Calculated properties

Calculations on a metal with a share of the trapped electrons at interstitial H (charge -1; with two electrons trapped on metals) in amorphous oxide of Ga and Zn in the atomic ratio 5:1 with r2SCAN ΔSCF (remark: not checked against measurements; a learned potential made the glass; some sites may ionize in a larger cell; most sites include a lasting rearrangement of the glass) yield an intersite spread in the chemical shift of the Zn 2p photoelectron binding energy (1σ, restricted to the 9 sites where that atom is Zn) of 0.42 eV.